First-principles data

Task: estimate the r2SCAN+rVV10 result for the (001) facet of RhSnTe (P21/c, #14) (slab thickness = 12.0 Å).
Answer: surface energy 1.04 J/m2

Q: What does HSE06 give for a (100)-oriented film of Ta4Rh5 (~8 Å thick ({110} of the parent cubic lattice), outermost Rh replaced by Cu)?
A: The calculated band gap is 0.00 eV.

Q: What does r2SCAN give for the (001) surface of In (P4132) (6.0 Å film)?
A: The mean distance to the nearest neighbour is 2.980 Å, the distance between the film's outermost nuclei is 4.503 Å and the shortest distance between two atoms is 2.909 Å.

Task: estimate the vdW-DF2 result for a neutral Cu-on-Au antisite in AuCu3Sn4 (P-3m1) (48-atom cell).
Answer: density of states within about 0.4 eV of the Fermi level 0.360 states/eV per atom

Task: estimate the PET-OMat-S (machine-learned potential) result for Sc4Pt3Ga (R-3m, #166).
Answer: lowest optical phonon at the zone centre (negative if imaginary) 26.46 cm⁻¹

Task: estimate the HSE06 result for RhPt2Cu2Ni3 (C2/m, #12) (remark: doubtful: it includes the strain energy of another functional's geometry).
Answer: energy of mixing from RhPt2Cu5 and RhPt2Ni5 in the I4/mmm structure 190.5 meV/atom

Task: estimate the HISS result for a 2D sheet of OsO2Cl2 (I4/mmm, #139) (3 layers thick).
Answer: calculated band gap 0.00 eV

Q: What does vdW-DF2 give for the point defect Rh(Ta) in cubic tantalum carbide (on 1 of 16 sublattice sites)?
A: The density of states within about 0.4 eV of the Fermi level is 0.400 states/eV per atom.

Q: What does r2SCAN give for the point defect Ga(Mn) in a sheet of VMn3Te8 (on 1 of 9 sublattice sites) (remark: doubtful)?
A: The net spin moment of the cell is 27.83 μB.

Task: estimate the r2SCAN result for CdMgHgZnS4 (C2, #5).
Answer: mean distance from Mg to its 4 nearest neighbours 2.454 Å

Q: What does HSE06 give for Ti4Co2Al5 (P2/m)?
A: The volume is 15.1 Å³/atom.

Task: estimate the sX-LDA result for the (110) facet of IrRhAl2 (Fm-3m, #225) (slab thickness = 10.5 Å).
Answer: calculated band gap 0.00 eV